DFT results

Within r²SCAN, the (201) Hf3 Sn2 surface (space group P4/mbm, tetragonal) is found to have a surface energy of 1.4 J m⁻².
the (211) C15 ScNi₂ surface (non-spin-polarized) was studied in r²SCAN, where its surface energy equals 2.1 J m⁻².
Within r²SCAN, the (13̄1) ordered Hf₀.₈₇₅Zr₀.₁₂₅O₂ surface (space group P1̄, triclinic) is found to have a surface energy of 1.4 J m⁻².
The (10-1) surface of Ra3La4O9 (space group Cc) was studied in r²SCAN, where its surface energy equals 0.7 J m⁻².
the (101) Al2 Ba6 O10 surface (space group I4/m, tetragonal) was studied in r²SCAN+rVV10, where its surface energy equals 0.6 J m⁻².
Within r²SCAN, the (100) NbCoSn half-Heusler surface (non-spin-polarized) is found to have a surface energy of 2.4 J m⁻².
the (011̄2) Al2 Co15 Pr2 surface (space group R3̄m, rhombohedral) was studied in r²SCAN, where its surface energy equals 1.9 J m⁻².
Within r²SCAN, the (011̄1) Ba6 Cl2 O12 Ru3 surface (space group P3̄m1, trigonal) (remark: may be polar) is found to have a surface energy of 0.6 J m⁻².